First-principles data

Formula & System & Method & Remark & Ground-state q$_{Bader}$(O) [e] & O Bader charge (core-hole state, incl. hole charge) [e] \\
\hline
hydroxyl-covered monoclinic ZrO$_2$(001) with a bridging OH density of 7.5 × 10¹⁴ cm⁻² & surface O atom (bonded to 2 Zr, and to Hf of the adsorbate; 0.7 Å below the adsorbate-free surface's top heavy atom) beside the adsorbed product of the step O-Hf(C5H5)(NMe2)2* + H2O → O-Hf(C5H5)(NMe2)(OH)* + HNMe2 (earlier: HfCp(NMe2)3 binds at O-H and loses NMe2 as HNMe2), adsorption density 0.93 nm⁻² & r2SCAN on r2SCAN+rVV10 geometries & the product may have lower forms & -1.30 & -0.80 \\